DFT results

At the rev-vdW-DF2 level, atomic I adsorbed on Co/Si-terminated CoSi(100) precovered with 0.6 iPr-dad per nm² (1.56 nm² cell, iPr-dad: 1,4-diisopropyl-1,4-diazabutadiene) shows a shortest interfacial I–Co bond, adsorbate I to surface Co of 2.58 Å and a shortest interfacial I–Si bond, adsorbate I to surface Si of 3.08 Å.